First-principles data

formula, system, method, result
"layered hexagonal AlN alloyed with Sr and Sn (12.5% and 12.5% of the cation sublattice, respectively), flat layers imposed", "fully relaxed Al36Sr6Sn6N48 supercell, one special quasi-random structure", r2SCAN+rVV10, effective coordination number around Al 4.3; average length of bonds to Al 1.967 Å; effective coordination number around Sn 4.7; average length of bonds to Sn 2.106 Å; effective coordination number around Sr 4.9; average length of bonds to Sr 2.401 Å
monoclinic (P21/c) Hf0.5Zr0.5O2 with Al on 3.12% of the cation sites and P on 3.12% of the cation sites, "stress-free, one quasi-random Hf15Zr15AlPO64 cell", r2SCAN+rVV10, effective coordination number around Al 5.6; average length of bonds to Al 1.950 Å; effective coordination number around Hf 6.5; average length of bonds to Hf 2.117 Å; effective coordination number around Zr 6.5; average length of bonds to Zr 2.131 Å